the gas-phase ion-pair formation e⁻ + WO2(OEt)2 → WO(OEt)2⁺ + O⁻ + e⁻ was studied in ωB97M-V//ωB97X-D3(BJ) (remark: not checked against measurements), where its 0 K thermochemical threshold energy equals 12.46 eV.
Within B2GP-PLYP-D3(BJ)//ωB97X-D3(BJ), the gas-phase dissociative ionization e⁻ + BCl2(NMe2) → BCl(NMe2) + Cl⁺ + 2 e⁻ (remark: not checked against measurements) is found to have a 0 K thermochemical threshold energy of 17.96 eV.
the gas-phase ion-pair formation e⁻ + Hf(O)H → HfH⁺ + O⁻ + e⁻ was studied in CCSD(T)//ωB97X-D3(BJ) (remark: not checked against measurements), where its 0 K thermochemical threshold energy equals 13.19 eV.
Within r2SCAN-D4//ωB97X-D3(BJ), the gas-phase dissociative electron attachment e⁻ + SiMe2(OSiH3) → SiMe(OSiH3)⁻ + CH3 (remark: not checked against measurements) is found to have a 0 K thermochemical threshold energy of 1.83 eV.
Within PBE0-D3(BJ)//ωB97X-D3(BJ), the gas-phase dissociative electron attachment e⁻ + SnHMe → SnMe⁻ + H (remark: not checked against measurements) is found to have a 0 K thermochemical threshold energy of 1.56 eV.
Within B2GP-PLYP-D3(BJ)//ωB97X-D3(BJ), the ZrClBr + Cl⁺ + 2e⁻ channel in the electron ionization of gas-phase ZrCl<sub>2</sub>Br (remark: not checked against measurements) is found to have a 0 K thermochemical threshold energy of 18.16 eV.
Within ωB97M-V//ωB97X-D3(BJ), the process e⁻ + Al(CF<sub>3</sub>)Cl → AlCl + CF<sub>3</sub>⁻ (dissociative attachment, gas phase) (remark: not checked against measurements) is found to have a 0 K thermochemical threshold energy of -0.65 eV.
Within CCSD(T)//ωB97X-D3(BJ), the gas-phase ion-pair dissociation e⁻ + TaCl<sub>2</sub>I → TaCl<sub>2</sub>⁺ + I⁻ + e⁻ (remark: not checked against measurements; a ground state's spin is unsure) is found to have a 0 K thermochemical threshold energy of 8.11 eV.
gas-phase NH<sub>2</sub>⁺ formation via e⁻ + MoCl(NH<sub>2</sub>) → MoCl + NH<sub>2</sub>⁺ + 2e⁻ was studied in B2GP-PLYP-D3(BJ)//ωB97X-D3(BJ) (remark: not checked against measurements), where its 0 K thermochemical threshold energy equals 14.51 eV.
the gas-phase dissociative ionization e⁻ + SnMe3(O2CH) → SnMe2(O2CH) + CH3⁺ + 2 e⁻ was studied in ωB97M-V//ωB97X-D3(BJ) (remark: not checked against measurements), where its 0 K thermochemical threshold energy equals 12.73 eV.
the gas-phase dissociative ionization e⁻ + CuCl(thf) → CuCl + THF⁺ + 2 e⁻ (thf: tetrahydrofuran) was studied in B2GP-PLYP-D3(BJ)//ωB97X-D3(BJ) (remark: not checked against measurements), where its 0 K thermochemical threshold energy equals 10.87 eV.
the gas-phase dissociative ionization e⁻ + Sb(iPr)Cl2 → SbCl2 + iPr⁺ + 2 e⁻ was studied in B2GP-PLYP-D3(BJ)//ωB97X-D3(BJ) (remark: not checked against measurements), where its 0 K thermochemical threshold energy equals 9.61 eV.
Within B2GP-PLYP-D3(BJ)//ωB97X-D3(BJ), the ZnF + H⁺ + 2e⁻ channel in the electron ionization of gas-phase ZnHF (remark: not checked against measurements) is found to have a 0 K thermochemical threshold energy of 16.93 eV.
the gas-phase dissociative ionization e⁻ + SeH(OtBu) → SeH + OtBu⁺ (rearranged) + 2 e⁻ was studied in r2SCAN-D4//ωB97X-D3(BJ) (remark: not checked against measurements), where its 0 K thermochemical threshold energy equals 7.98 eV.
the gas-phase dissociative ionization e⁻ + Pd(allyl)(OH) → Pd(OH)⁺ + allyl + 2 e⁻ was studied in ωB97M-V//ωB97X-D3(BJ) (remark: not checked against measurements; unsure, as CCSD(T) disagrees), where its 0 K thermochemical threshold energy equals 11.46 eV.
Within PBE0-D3(BJ)//ωB97X-D3(BJ), the gas-phase ion-pair formation e⁻ + Mg(NH2)(NEt2) → Mg(NH2)⁻ + NEt2⁺ (rearranged) + e⁻ (remark: not checked against measurements) is found to have a 0 K thermochemical threshold energy of 7.01 eV.
Within r2SCAN-D4//ωB97X-D3(BJ), the gas-phase dissociative electron attachment e⁻ + ZrCl(NMe2) → ZrCl + NMe2⁻ (remark: not checked against measurements; a ground state's spin is unsure) is found to have a 0 K thermochemical threshold energy of 3.43 eV.
the gas-phase dissociative ionization e⁻ + Ga(OSiH3) → Ga⁺ + SiH3O + 2 e⁻ was studied in B2GP-PLYP-D3(BJ)//ωB97X-D3(BJ) (remark: not checked against measurements), where its 0 K thermochemical threshold energy equals 11.10 eV.
Within r2SCAN-D4//ωB97X-D3(BJ), the gas-phase dissociative electron attachment e⁻ + n-Si4H10 → SiH3SiH2SiH2SiH2⁻ + H (parent molecule: tetrasilane) (remark: not checked against measurements) is found to have a 0 K thermochemical threshold energy of 1.57 eV.
Within ωB97M-V//ωB97X-D3(BJ), the gas-phase dissociative electron attachment e⁻ + Ti(OiPr)4 → Ti(OiPr)3 + OiPr⁻ (remark: not checked against measurements) is found to have a 0 K thermochemical threshold energy of 2.30 eV.
the gas-phase dissociative electron attachment e⁻ + In(CH2Ph)Cl2 → In(CH2Ph)Cl + Cl⁻ was studied in PBE0-D3(BJ)//ωB97X-D3(BJ) (remark: not checked against measurements), where its 0 K thermochemical threshold energy equals 0.16 eV.
electron-impact ion-pair formation from gas-phase B(NCO)<sub>3</sub> yielding B(NCO)<sub>2</sub>⁺ and NCO⁻ was studied in r2SCAN-D4//ωB97X-D3(BJ) (remark: not checked against measurements), where its 0 K thermochemical threshold energy equals 8.81 eV.
the gas-phase dissociative ionization e⁻ + Si(CH2SiMe3)F3 → Si(CH2SiMe3)F2 + F⁺ + 2 e⁻ was studied in PBE0-D3(BJ)//ωB97X-D3(BJ) (remark: not checked against measurements), where its 0 K thermochemical threshold energy equals 24.19 eV.
Within CCSD(T)//ωB97X-D3(BJ), the gas-phase dissociative electron attachment e⁻ + MoO2Me → MoO2 + CH3⁻ (remark: not checked against measurements; some of this molecule's thresholds have a large triples correction) is found to have a 0 K thermochemical threshold energy of 2.97 eV.
the gas-phase dissociative ionization e⁻ + Sb(OEt)2 → Sb(OEt) + OEt⁺ (rearranged) + 2 e⁻ was studied in ωB97M-V//ωB97X-D3(BJ) (remark: not checked against measurements), where its 0 K thermochemical threshold energy equals 9.08 eV.
Within ωB97M-V//ωB97X-D3(BJ), the gas-phase dissociative electron attachment e⁻ + Bi(OH)2 → Bi(OH) + OH⁻ (remark: not checked against measurements) is found to have a 0 K thermochemical threshold energy of 1.02 eV.
Within ωB97M-V//ωB97X-D3(BJ), the gas-phase dissociative electron attachment e⁻ + dmap → (CH3)2NCH2CHCH3⁻ + O (parent molecule: 1-dimethylamino-2-propoxyl radical) (remark: not checked against measurements) is found to have a 0 K thermochemical threshold energy of 4.00 eV.
Within PBE0-D3(BJ)//ωB97X-D3(BJ), the gas-phase dissociative ionization e⁻ + Mo(iPrCp)2H → Mo(iPrCp)2 + H⁺ + 2 e⁻ (remark: not checked against measurements) is found to have a 0 K thermochemical threshold energy of 16.20 eV.
Within ωB97M-V//ωB97X-D3(BJ), the gas-phase dissociative ionization e⁻ + GaMe(tBu) → GaMe⁺ + tBu + 2 e⁻ (remark: not checked against measurements) is found to have a 0 K thermochemical threshold energy of 8.71 eV.
Within PBE0-D3(BJ)//ωB97X-D3(BJ), dissociative electron capture by gaseous AsFCl2 to give AsCl2⁻ and atomic fluorine (remark: not checked against measurements; a ground state's spin is unsure) is found to have a 0 K thermochemical threshold energy of 2.73 eV.
the gas-phase dissociative ionization e⁻ + SnH2(SiH3) → SnH(SiH3)⁺ (rearranged) + H + 2 e⁻ was studied in PBE0-D3(BJ)//ωB97X-D3(BJ) (remark: not checked against measurements), where its 0 K thermochemical threshold energy equals 9.50 eV.
the gas-phase dissociative electron attachment e⁻ + ZrMeF3 → ZrMeF2 + F⁻ was studied in B2GP-PLYP-D3(BJ)//ωB97X-D3(BJ) (remark: not checked against measurements), where its 0 K thermochemical threshold energy equals 3.50 eV.